Compound  Space group  Case  Functional  Result
PdSrSb  I4_1md  neutral antimony monovacancy (V_Sb), 30-atom supercell, elemental reference states  PBEsol  ΔEf 2.9 eV
HfZnO3  R-3  -  PBEsol  elastic constant C44 26.76 GPa; max. Γ phonon freq. (computed cell) 661.5 1/cm; Poisson's ratio (Hill) 0.389; polycrystalline P-wave velocity 5.154 km s⁻¹; vt (polycrystal) 2.197 km s⁻¹; Debye temperature (elastic) 328.4 K
Sc2Zr6SO  Fm-3m  -  MS-PBEl  calculated Eg 0.0 eV
δ-lithium aluminium oxide  -  neutral aluminum monovacancy (V_Al), simulation box of 40 atoms  revTPSS  net magnetic moment of the simulation cell (spin only) 3 Bohr magnetons; maximum spin magnetic moment on a single atom 0.522 Bohr magnetons